YScO2(O2) (Cm); r2SCAN meta-GGA; bulk modulus B: 172 GPa
Ti4NbC3N2 (R-3m); r2SCAN meta-GGA; density: 5.73 g/cm^3; energy relative to the most stable decomposition products: 10 meV atom⁻¹; cohesive energy: 7.07 eV per atom; electronic DOS g(E_F): 0.29 per eV per atom
Ga2SnTe (I-42d); HSE06 hybrid DFT; lattice thermal conductivity along the most conductive direction at room temperature from the Boltzmann transport equation with HSE06: 8.69 W/m·K; HSE06 isotope effect P = κ_pure/κ_nat − 1 on the lattice thermal conductivity at room temperature: 1.67 %
Ti4ON (Fdd2), (110) facet; r2SCAN meta-GGA; work function: 3.61 eV
Zn3InGaO6 (R3m), (11-20) facet; r2SCAN meta-GGA; γ_surf: 1.20 J m-2
Mg2NiTa2O8 (C2/c); r2SCAN meta-GGA; formation energy: -2.80 eV per atom
Bi8Te3 (R-3m), temperature: 300; Boltzmann equation in PET-OMAD, on a structure that the potential relaxed and DFT didn't (remark: without scattering by electrons; metallic, and in good metals electrons carry most of the heat; the lattice part leaves out scattering by electrons, so may be too high); lattice thermal conductivity along the b axis at room temperature from the Boltzmann transport equation with a machine-learning potential: 1.40 W/m·K; lattice contribution to the c-axis thermal conductivity at room temperature from Boltzmann transport theory with a machine learning potential (MLP): 1.27 W/m·K
CuIn5S8 (P-42m), (001) facet; r2SCAN meta-GGA; ionisation energy: 6.25 eV
HfNb5C5 (C2/m); r2SCAN meta-GGA; density: 8.60 g/cm^3; energy relative to the most stable decomposition products: 32 meV atom⁻¹; cohesive energy: 7.69 eV per atom; electronic DOS g(E_F): 0.32 per eV per atom
Fe3ZnC (R-3m), (0001) facet; r2SCAN meta-GGA; γ_surf: 2.35 J m-2
Ac5Sn4 (Cmce); r2SCAN meta-GGA; density: 7.86 g/cm^3; energy relative to the most stable decomposition products: -4 meV atom⁻¹; cohesive energy: 4.27 eV per atom; electronic DOS g(E_F): 0.30 per eV per atom
SnGeSi2 (I-42d); HSE06 hybrid DFT; calculated smallest direct gap: 1.21 eV
tetragonal La4Ni3O10; r2SCAN, with independent particles; optical constant k of the film at 365 nm: 0.40; film RI at 365 nm: 2.07
B2 FeRh (Pm-3m), (210) facet; r2SCAN meta-GGA; γ_surf: 2.38 J m-2
Ca3WO6 (R-3); HSE06 hybrid DFT; ε_∞: 3.49; lowest zone-center optical phonon frequency: 104 cm-1; maximum zone-center phonon frequency with LO-TO splitting: 828 cm-1
Ag3SbO4 (P4122); r2SCAN meta-GGA; net magnetic moment μ: 0.00 μB per atom